Simulation summary

At the rev-vdW-DF2//r2SCAN+rVV10 level, the etch reaction ScF3(s) + Hacac(g) → ScF2(acac)(g) + HF(g) of bulk solid phase of ScF3 in Pm-3m (remark: only r2SCAN+rVV10 has a lab check's verdict) shows a total reaction energy per atom removed of 2.45 eV.
According to r2SCAN-D4//ωB97X-D3(BJ), gaseous SiF2(NMe2) (name: (dimethylamido)difluorosilicon) (remark: not checked against measurements) has a vertical ionization energy of 8.17 eV, an IE_ad of 7.23 eV, a vertical electron affinity of 0.67 eV, an adiabatic electron affinity (EA_a) of 1.54 eV and an anion vertical electron detachment energy (VEDE) of 2.42 eV.
According to r2SCAN meta-GGA, an O atom (bonded to 3 Ga; 1.97 Å from the defect) at interstitial H (charge +1; as a hydroxyl; nearest metals Ga at 2.4 Å, Ga at 2.4 Å, Ga at 2.7 Å, Ga at 2.8 Å and Ga at 3.0 Å) in amorphous indium gallium oxide with an atomic In:Ga ratio of 1:2 (remark: such values missed their lab check; a learned potential made the glass; includes a lasting rearrangement of the glass) has a ¹⁷O QCC (C_Q) of 5.52 MHz and an asymmetry parameter of the nuclear quadrupole interaction of 0.49.
According to rev-vdW-DF2, an ordered monolayer of the carboxylic acid C5H10O2 (R-COOH → RCOO* + H*, R = butyl, H* on a surface anion) on (-111) face of bare monoclinic HfO2 (areal density 4.58 nm⁻², 2-molecule supercell) (remark: not checked against measurements) has a reaction energy per molecule relative to the uncoated surface and gas-phase molecules (negative = favorable) of -2.29 eV and an area-normalized reaction energy with respect to the uncoated substrate and the vapor (negative values favorable) of -10.5 eV/nm².
According to rev-vdW-DF2//r2SCAN+rVV10, the reaction O-H* + MoO2Br2 → O-MoO2Br* + HBr at a full inhibitor layer of acetylacetone (enol) (bound by Hacac + OH* → C5H7O2* + H2O; 3.6 per nm²), less one molecule per cell, on OH-terminated amorphous Al2O3 (7.2 OH nm⁻²) (1.11 nm² of surface per supercell) (remark: not checked against measurements; one patch of a glass that a learned potential made; the slab has a lower form) has a reaction energy with the products still adsorbed, referenced to the separated reactants of -0.53 eV and an E(separated products) − E(separated reactants) of -0.57 eV.
At the HSE06 ΔSCF on r2SCAN geometries level, a Zn atom (neighbours O at 1.90, 2.01, 2.08 and 2.20 Å; nearest metal Zn at 3.04 Å; 3.81 Å from the defect) at an O vacancy (charge +2; the missing O was bonded to 3 Ga; nearest metals Ga at 1.7 Å, Ga at 1.9 Å, Zn at 3.1 Å, Zn at 3.3 Å and Ga at 3.4 Å) in amorphous oxide with a metal composition of In:Ga:Zn = 1:3:2 (remark: not checked against measurements; a learned potential made the glass; includes a lasting rearrangement of the glass; without the cell's charged background, about 0.2 eV higher per unit of positive charge) shows a Zn 2p BE shift vs. mean Zn BE of the defect-free film of 0.67 eV.
According to PBEsol ΔSCF on r2SCAN geometries, an N atom (bonded to 5 Ti at 2.07 to 2.19 Å and 1 La at 2.85 Å; bonded to the added La; in the electrode's outer plane against the amorphous HfO2) at La on Hf's site (2.9 Å into the amorphous HfO2 from the electrode's outer plane) in a stack of a-HfO2/a-SiO2 capacitor with TiN(001) top and bottom electrodes and an extra 1.7 O atoms per nm² (remark: atoms' shifts narrowly missed their lab check; one small model of the interface; includes a wider rearrangement of the stack) has a Fermi-level-referenced N 1s binding energy (calibrated with one measured line) of 397.02 eV, a N 1s core-electron binding energy (CEBE) minus its mean inside the electrode without the defect of -0.38 eV, an initial-state term of the N 1s XPS chemical shift, measured from the mean peak position within the electrode of the model without the defect of -0.28 eV and a screening contribution to the N 1s binding-energy shift, referenced to the average inside the electrode of the defect-free stack of -0.10 eV.
At the r2SCAN+rVV10 level, Gd-substituted Pbca ZrO2 (antipolar orthorhombic), Gd/(all cations) = 6.25%, compensating O vacancy site fraction = 1.56% (epitaxially strained to the (111) plane of the polar phase at 0% biaxial strain, in its own lowest-energy orientation, single Zr30Gd2O63 SQS) (remark: not checked against measurements) shows a smallest pseudocubic lattice constant of 5.061 Å, an intermediate pseudocubic lattice parameter of 5.119 Å and a pseudocubic long-axis length of 5.274 Å.
At the optB88-vdW//r2SCAN+rVV10 level, the reaction Mo(NMe2)4 → Mo(NMe2)3* + NMe2* (Mo(NMe2)4 = tetrakis(dimethylamido)molybdenum) at a full inhibitor layer of (dimethylamino)trimethylsilane (bound by SiMe3(NMe2) → SiC5H14N* + ½ H2; 2.0 per nm²), less one molecule per cell, on bare Mo(110) surface (1.54 nm² of surface per supercell) (remark: not checked against measurements) shows an apparent barrier (transition state vs. separated reactants) of -2.71 eV, a reaction barrier from the adsorbed state of 0.10 eV, a ΔE‡ shift of the TS level by the inhibitor (inhibited − uninhibited, best site on each) of 1.13 eV and a reaction energy with the products still adsorbed, referenced to the separated reactants of -3.22 eV.
At the rev-vdW-DF2//r2SCAN+rVV10 level, the reaction N-H* + HfCp(NMe2)3 → N-Hf(C5H5)(NMe2)2* + HNMe2 (HfCp(NMe2)3 = (cyclopentadienyl)tris(dimethylamido)hafnium) at a full inhibitor layer of trichloro(propyl)silane (bound by Si(nPr)Cl3 + H* → SiC3H7Cl2* + HCl; 2.6 per nm²) on a-Si3N4 with an areal density of 4.3 per nm² for NH2 and 4.3 per nm² for NH (1.16 nm² of surface per supercell) (remark: not checked against measurements; from a constrained structure, not a true saddle; its edge-sharing tetrahedra may be unusually reactive; one patch of a glass that a learned potential made; the slab has a lower form) shows an apparent barrier (transition state vs. separated reactants) of 2.90 eV, a reaction barrier from the adsorbed state of 3.59 eV and a ΔE‡ shift of the TS level by the inhibitor (inhibited − uninhibited, best site on each) of 3.20 eV.
According to ωB97M-V//r2SCAN+rVV10, the reaction N-H* + HfCp(NMe2)3 → N-Hf(NMe2)3* + CpH (HfCp(NMe2)3 = (cyclopentadienyl)tris(dimethylamido)hafnium) on (3 NH2 + 1 NH3) per 4 top Al atoms on AlN(0001) (1.00 nm² of surface per supercell) (remark: r2SCAN+rVV10 missed its lab check on barriers; a lower path may exist; the polar slab has an unscreened field) has a reaction barrier from the adsorbed state of 3.72 eV and an apparent barrier (transition state vs. separated reactants) of 2.81 eV.
According to DFT (PBEsol), (0001) cleavage through a layer of substitutional Ga on Co sites in Co in P63/mmc (Ga areal density 4.78 nm⁻², i.e. 1 per 4 in-plane primitive cells, uncharged cell, interlayer spacing 1.98 Å at the cut) (remark: this method missed its lab check) has a change in relaxed work of separation per Ga atom (bulk-to-surface segregation energy, negative if embrittling) of -0.95 eV and a relative change in relaxed cleavage energy compared with the pristine crystal of -14.4 %.
At the a collision-limit estimate on ωB97M-V//PBE0-D3(BJ) level, the gas-phase reaction [V(SH)4]2 → 2 V(SH)4 (remark: not checked against measurements; a ground state's spin is unsure; at the collision or kT/h limit) shows a common logarithm of an upper bound on the high-pressure-limit rate constant in s⁻¹ at 300 °C of 13.1 and a common logarithm of an upper bound on the high-pressure-limit rate constant in s⁻¹ at 400 °C of 13.1.
According to scalar-relativistic r2SCAN, an isolated pair of neutral Al and Co atoms (lowest electronic state found, head-on collision, by centre-of-mass energy) (remark: not checked against measurements; r2SCAN's free Co atom has a configuration that isn't the lowest in CCSD(T)) has a distance of closest approach at 1 eV of 1.640 Å, a distance of closest approach at 3 eV of 1.535 Å, a distance of closest approach at 10 eV of 1.343 Å, a distance of closest approach at 30 eV of 1.113 Å and a distance of closest approach at 100 eV of 0.875 Å.
At the ωB97M-V//r2SCAN+rVV10 level, the etch reaction MgF2(s) + HCl(g) → MgFCl(g) + HF(g) of bulk solid phase of MgF2 in P42/mnm (remark: only r2SCAN+rVV10 has a lab check's verdict) shows a total reaction energy per atom removed of 3.96 eV.
According to r2SCAN+rVV10, Be-Sn co-doped wurtzite GaN with 25% Be and 25% Sn on the cation sites (relaxed lattice parameters and positions (zero stress), one Ga24Be12Sn12N48 SQS, no configurational averaging) has a mean Z*_⊥(N), perpendicular to c of -2.61 e and a mean Z*_33 of N (3 ∥ c) of -2.78 e.